DFT results

CaScTaNbO₃N₃ [R3, rhombohedral], (011̄5) slab
functional: DFT-r2SCAN
E_surf: 1.41 J/m^2

tin telluride (SnTe) [P2₁3, cubic]
functional: DFT-r2SCAN
total magnetic moment per atom: 0.00 μB per atom

Li₂Sc₂CO₂ [R3̄m, rhombohedral]
functional: DFT-PBEsol
modulus of rigidity (G): 103 GPa
Young's modulus: 246 GPa

KBaCu [P-3m1], spin-orbit: if heavy
functional: anisotropic Eliashberg theory in r²SCAN
T_c (anisotropic Eliashberg, r2SCAN, any SOC correction included): 0.0 K

Mg₃H₄O [Cmcm, orthorhombic]
functional: r²SCAN+rVV10
total magnetic moment per atom: 0.00 μB per atom

Ni₃Be₅ [Im3̄m, cubic], spin-orbit: if heavy
functional: anisotropic Eliashberg theory in r²SCAN
T_c (anisotropic Eliashberg, r2SCAN, any SOC correction included): 0.1 K

CuZnSeBr [R3m, rhombohedral]
functional: r²SCAN with the gap of HSE06, with independent particles
optical constant k of the film at 193 nm: 0.98
film refractive index at 193 nm: 2.64

Li2Ca6Sc4O11 [R-3m]
functional: DFT-r2SCAN
transparency bandwidth above the lowest plasmon energy: 0.00 eV
width of the hyperbolic energy window: 0.03 eV
C* (CIE L*C*h): 30
lightness index L*: 35
CIELAB a*: 23
yellowness (b*): 18

ZnGa₂GeN₄ [I4̄2m, tetragonal], temperature: 300, grain: 20
functional: Boltzmann equation in the hybrid HSE06
HSE06-BTE ⟨κ_l⟩ at 300 K: 90.04 W/m·K
smallest principal value of the HSE06 BTE lattice thermal conductivity tensor at 300 K: 88.69 W/m·K
κ_L,max/κ_L,min at 300 K (HSE06, BTE): 1.05
mean relative phonon linewidth at 300 K (BTE, HSE06): 0.39 %
HSE06 BTE fraction of phonon thermal conductivity arising from intermode tunneling at 300 K: 0.20 %
orientation-averaged phonon thermal conductivity at 300 K for a crystallite size of 20 nm, calculated with the HSE06 hybrid functional: 11.5 W/m·K

CuCd₃AlTe₅ [C222₁, orthorhombic]
functional: r²SCAN+rVV10
modulus of rigidity (G): 17 GPa
Young's modulus: 46 GPa

Fe₂HfGe [Fm3̄m, cubic]
functional: r²SCAN+rVV10
modulus of rigidity (G): 129 GPa
Young's modulus: 323 GPa

Tl₃InSe₄ [I4̄2m, tetragonal]
functional: DFT-HSE06
theoretical band gap E_g: 0.90 eV

NbGaAl₄ [P6₃22, hexagonal]
functional: DFT-r2SCAN
K_0: 116 GPa

CaZnGaSi₅As₂ [P3̄m1, trigonal]
functional: DFT-HSE06
theoretical minimum direct energy gap: 1.41 eV

Cs₂BaSb [F4̄3m, cubic]
functional: DFT-r2SCAN
transparency bandwidth above the lowest plasmon energy: 0.00 eV
width of the hyperbolic energy window: 0.00 eV
C* (CIE L*C*h): 15
lightness index L*: 61
CIELAB a*: -5
yellowness (b*): -14

lanthanum nickel carbide (LaNiC₂) [Amm2, orthorhombic]
functional: DFT-r2SCAN
total magnetic moment per atom: 0.00 μB per atom